compound & space group & case & functional & remark & net spin magnetic moment per cell [μ_B] & highest spin magnetic moment among all atomic sites [μ_B] \\
\hline
ordered GeS$_{1.5}$Se$_{0.5}$ & #8 & selenium-site iodine, 16.7% I & DFT-LDA & doubtful: the moment doesn't fit the electron count, so bands are partly filled on this k-mesh & 0.561 & 0.106 \\
ZnO & #156 & neutral zinc vacancy (site 1 of 6), 36-atom cell & mBEEF & doubtful: the moment doesn't fit the electron count, so bands are partly filled on this k-mesh & 1.742 & 0.335 \\
MgPtO$_3$ & #161 & magnesium-site copper, 1 in 8 & r2SCAN meta-GGA & - & 1.001 & 0.662 \\
ScMnF$_5$ & #15 & neutral fluorine self-interstitial, 28-atom cell & r²SCAN+rVV10 & - & 19 & 4.205 \\